| compound | case | theory | remark | result |
|---|---|---|---|---|
| amorphous InGaZnO4 of low density (5.24 g/cm³) | O atom (neighbours Ga at 1.82 Å (which has 4 O), Ga at 1.85 Å (4 O), In at 2.29 Å (5 O)), defect-free, quenched sample 3, 1 eV broadening, energy scale calibrated to ZnO's measured peak | r²SCAN with half a core hole | such values missed their lab check; a learned potential made the glass | O K-edge absorption threshold (taken at a cross-section of 0.25 Mb) 532.26 eV; normalized first moment of the O K-edge XAS spectrum over 528–548 eV 539.08 eV; energy of the 1st of 3 peaks in the oxygen K-edge X-ray absorption spectrum 534.7 eV; energy of the 2nd of 3 maxima in the oxygen K-edge X-ray absorption spectrum 537.4 eV; energy of the 3rd of 3 absorption maxima at the oxygen K edge 547.0 eV |
| amorphous-state HfF$_4$ | reaction Hf* + 4 F* + 2 HCOOH(g) → Hf vacancy + HfF2(HCOO)2(g) + 2 HF(g) at a top Hf atom (originally bonded to 6 F), surface unit cell of 1.39 nm² | HSE06-D3(BJ)//r²SCAN+rVV10 | r2SCAN+rVV10 missed its lab check on which materials etch; one site of one small amorphous model | ΔE$_{rxn}$ per atom removed (overall reaction) 3.06 eV |
| bare TiN(100) | C atom (bonded to 3 H and Al, and to Ti of the surface) of intact adsorbed AlMe2Cl, coverage 0.86 per nm² | r²SCAN ΔSCF on r²SCAN+rVV10 geometries | its lab check passed, but had no case like this | Fermi-referenced C 1s XPS binding energy calibrated to a single measured peak 284.48 eV |
| SiF$_3$-NHSiH$_3$ + HF reaction in water (Si–N bond breaking, silicon nitride cluster model) | associative pathway, 3 additional explicit waters, etchant concentration 1 mol/L | ωB97M-V/SMD//B3LYP-D4 | this method missed its lab check; ωB97M-V's Si-N barriers are far below those from measured etch rates | gas-phase electronic energy component of the Gibbs free energy of activation at 25 °C 93.5 kJ/mol; continuum solvation contribution to the Gibbs energy of activation at 25 °C -31.9 kJ/mol; ZPE correction to the activation free energy at 25 °C -11.3 kJ/mol; ΔH$_{therm}$ contribution to ΔG‡(25 °C) 1.6 kJ/mol; entropic component of the activation free energy (−TΔS, 25 °C) -6.2 kJ/mol |
| electron-induced dipolar dissociation of gaseous MoHF$_3$ into H⁻ and MoF$_3$⁺ | - | PBE0-D3(BJ)//ωB97X-D3(BJ) | not checked against measurements | thermochemical threshold E$_{th}$(0 K) 11.30 eV |
| adsorbate-free amorphous Al$_2$O$_3$ | reaction Al(acnac)2* + Hacnac(g) → Al(acnac)3* + H* (on O) (acnac = 4-iminopent-2-en-2-olate) at a top Al atom (originally bonded to 3 O), surface unit cell of 1.11 nm² | ωB97M-V//r²SCAN+rVV10 | not checked against measurements; a state may be metastable; crowded by its periodic images; one patch of a glass that a learned potential made | reaction energy of ligand uptake -1.30 eV |
| the gas-phase ion-pair formation e⁻ + AlI2 → AlI⁺ + I⁻ + e⁻ | - | B2GP-PLYP-D3(BJ)//ωB97X-D3(BJ) | not checked against measurements | thermochemical threshold E$_{th}$(0 K) 7.41 eV |
| glassy Ga$_2$O$_3$ | O atom (bonded to 3 Ga at 1.87 to 2.02 Å), quenched, defect-free, sample ID 1 | r2SCAN | such values missed their lab check; a learned potential made the glass | ¹⁷O C_Q 4.33 MHz; EFG asymmetry parameter η 0.35 |